Simulation summary

MACE-MPA-0 (machine-learned potential) predicts that Nb₃Ru₂Mo₃ [Immm, no. 71] has a lowest q = 0 optical phonon frequency ν_opt (minus sign if imaginary) of 60.80 cm^-1.

DFT (PBEsol) predicts that Pt₂AuAl [P4/mmm, no. 123] has a ρ of 16.94 g/cc, an average nearest-neighbor distance ⟨dNN⟩ of 2.653 angstrom, a cell length a of 2.868 angstrom, a lattice constant c of 7.318 angstrom and an average nearest-neighbor distance at the 12-coordinate Pt site of 2.780 angstrom.

DFT (r2SCAN) predicts that MnZnF₄ [C2/c, no. 15] has a volume of 11.6 Å³/atom.

DFT (r2SCAN) predicts that Sr4Ca2SnGeSe8 [C2/m] (+2.4% shear strain between [001] and [010]) (remark: doubtful) has a CBM effective mass of 0.32 mₑ.

DFT (PBEsol) predicts that Ni₂CoCuIn₂ [P3m1, no. 156] (in the unit cell of Ni₂AgCuIn₂) has an electronic density of states near the Fermi level (within about 0.2 eV) of 0.753 states/eV per atom, a spin polarization ratio near the Fermi energy of -21.01 % and a maximum spin magnetic moment on a single atom of 0.914 Bohr magnetons.

PET-MAD-S 1.6 (machine-learned potential) predicts that SrSb₄ [P2₁/c, no. 14] (remark: without LO-TO splitting) has a maximum zone-center phonon frequency (no LO-TO splitting) of 184 cm^-1.

DFT (PBEsol) predicts that LaNi₄Ga₂Al [R-3m, no. 166] has a lowest q = 0 optical phonon frequency ν_opt (minus sign if imaginary) of 76.33 cm^-1.

OFR2 gives SrCaAu2Al2 [P-3m1] an electronic density of states near the Fermi level (within about 0.2 eV) of 0.571 states/eV per atom.

hybrid DFT (HSE06) predicts that Y₃IrCuNiAl₃ [P-6, no. 174] has a computed energy band gap of 0.00 eV.

SevenNet-l3i5 (machine-learned potential) predicts that ErAlH₆ [R-3m, no. 166] has a lowest q = 0 optical phonon frequency ν_opt (minus sign if imaginary) of -272.9 cm^-1.

rVV10 gives CsCl-type neptunium arsenide a Poisson's ratio (Voigt–Reuss–Hill average) of 0.424, an aggregate compressional wave velocity VP of 3.005 km s⁻¹, a S-wave velocity of the polycrystalline material of 1.093 km s⁻¹ and a ΘD (elastic) of 131.2 K.

DFT (r2SCAN) gives FeRh₄ZnCd₂ [P4/mmm, no. 123] (remark: not the ground state) an electronic density of states near the Fermi level (within about 0.2 eV) of 0.562 states/eV per atom, a spin polarization ratio near the Fermi energy of -17.60 %, a maximum spin magnetic moment on a single atom of 3.526 Bohr magnetons and an atomic orbital magnetic moment (most magnetic element) of 0.072 Bohr magnetons.

rSCAN predicts that ZrSn4S4Se6 [P3m1] has a computed direct band gap of 1.160 eV.

MACE-MPA-0 (machine-learned potential) gives Y₆ScGaN₈ [P2/m, no. 10] a lowest q = 0 optical phonon frequency ν_opt (minus sign if imaginary) of -99.99 cm^-1.

PBEsol+SOC gives CoNiCu [P3m1, no. 156] a magnetization M of 0.69 μB/atom.

MACE-MPA-0 (machine-learned potential) predicts that Ag3AsS3Te [R3m] has a formation energy from the elements of 0.05 eV per atom.